{"formula": "pristine monoclinic HfO₂(001)", "case": "surface Hf atom (bonded to 5 O and H; 0.9 Å below the adsorbate-free surface's top heavy atom) beside intact adsorbed GeH4, θ = 0.95 nm⁻²", "xc": "PBEsol ΔSCF on r²SCAN+rVV10 geometries", "remark": "its lab check passed, but had no case like this; the surface is metastable, as it has a lower form; its calibration, in a metal, may not carry over; at best metastable, as a reacted form is lower; less sure for a transition metal in a compound", "binding energy E_b of the hafnium 4f7/2 level with respect to the vacuum level of the surface without adsorbates (calibrated to one measured line) [eV]": 21.77}